Within r2SCAN+DMFT on the frontier bands at 600 K with U = 5.5 eV and J = 0.1 eV, paramagnetic, LiTiO2 (lithium titanium oxide) (space group No. 227) (u: 5.5, j: 0.1, bands: r2scan, kelvin: 600) is found to have a paramagnet's gap by DMFT on the frontier bands of 1.9 eV and a paramagnet's lasting local moment along one axis by DMFT on the frontier bands of 1 μB.
Mg6B2N (space group No. 164) (spin-orbit: if heavy) was studied in linear response in r2SCAN, where its electron-phonon coupling λ equals 0.25.
Within r2SCAN+D4, HfTe (hafnium telluride) (space group No. 164) is found to have a magnetic moment of 0.00 μB/atom.
AcNiGe3 (actinium nickel germanide) (space group No. 107) was studied in r2SCAN meta-GGA, where its resistivity at 300 K of a square wire 8 nm wide in r2SCAN equals 24.9 μΩ cm.
AlWO4 (aluminum tungsten oxide) (space group No. 12) (temperature: 300, grain: 50) was studied in Boltzmann equation in PET-MAD, on a structure that the potential relaxed and DFT didn't, where its mean lattice thermal conductivity at 300 K by the Boltzmann equation in a learned potential equals 30.41 W/(m K), its lattice thermal conductivity in its best direction at 300 K by the Boltzmann equation in a learned potential equals 42.56 W/(m K), its lattice thermal conductivity in its worst direction at 300 K by the Boltzmann equation in a learned potential equals 18.68 W/(m K), its ratio of the best direction's lattice thermal conductivity to the worst's at 300 K by the Boltzmann equation in a learned potential equals 2.28, its mean lattice thermal conductivity with one isotope of each element at 300 K by the Boltzmann equation in a learned potential equals 30.71 W/(m K) and its mean width of the phonons, as a share of their frequency, at 300 K by the Boltzmann equation in a learned potential equals 0.89 %.
intermetallic RhSn3 (space group No. 64) was studied in r2SCAN+rVV10, where its volume equals 21.6 Å³/atom.
Ca2GeSe3 (space group No. 8) was studied in r2SCAN+rVV10, where its volume equals 25.3 Å³/atom.
Within r2SCAN+D4, Te2SO7 (space group Pmn21) is found to have a density of 4.61 g/cm³ and an energy above competing phases of -47 meV/atom. As measured, it has a density of 4.61 g/cm³ (calculated from X-ray cell).
Within r2SCAN meta-GGA, Dy4MgAl3B16 (dysprosium magnesium aluminum boride) (space group No. 25) is found to have a density of 6.24 g/cm³, an energy above competing phases of 27 meV/atom and a states at Fermi level of 0.11 per eV per atom.
Within HSE06 hybrid DFT, BaHfS3 (barium hafnium sulfide) (space group No. 148) is found to have a calculated band gap of 3.51 eV.
Ag2AuSb (silver gold antimonide) (space group No. 139) was studied in r2SCAN meta-GGA, where its magnetic moment equals 0.00 μB/atom.
Sr6PbFe4O10Cl6 (space group No. 123) was studied in r2SCAN+U, where its density equals 4.51 g/cm³ and its energy above competing phases equals 42 meV/atom.